| Compound | Symmetry | Method | Volume [Å³/atom] |
|---|---|---|---|
| Zn2Hg2SSeTe2 | No. 42 | Stillinger-Weber (force field) | 27.2 |